Formula & Symmetry & Method & Result & experiment \\
\hline
ScAgTe$_2$ & P3m1, no. 156 & r2SCAN+rVV10 & density 5.89 g/cm³; energy above competing phases 48 meV/atom; cohesive energy 3.98 eV/atom & - \\
Li$_2$P$_2$S$_6$ & Pnnm, no. 58 & r²SCAN & density 2.06 g/cm³; energy above competing phases 37 meV/atom; cohesive energy 3.42 eV/atom & - \\
MnLiN & F$\bar{4}$3m, no. 216 & r²SCAN & density 4.22 g/cm³; energy above competing phases 113 meV/atom; cohesive energy 3.68 eV/atom & - \\
MnCaO$_3$ & Fddd, no. 70 & r2SCAN+U & density 3.98 g/cm³ & - \\
PaSiN$_3$ & Pnma, no. 62 & r²SCAN & density 9.84 g/cm³; energy above competing phases 251 meV/atom; cohesive energy 6.45 eV/atom & - \\
BeTe & F-43m & r2SCAN+rVV10 & density 5.06 g/cm³; energy above competing phases -461 meV/atom; cohesive energy 3.66 eV/atom & density = 5.09 g/cm³, cohesive energy = 661 kJ/mol (heats of formation) \\
NbNa$_3$O$_4$ & P2/c, no. 13 & r²SCAN & density 3.90 g/cm³; energy above competing phases 8 meV/atom; cohesive energy 5.06 eV/atom & NbNa3O4 (cubic): density = 3.83 g/cm³ \\
TlNaK$_4$O$_4$ & I222, no. 23 & r²SCAN & density 3.85 g/cm³; cohesive energy 3.05 eV/atom & - \\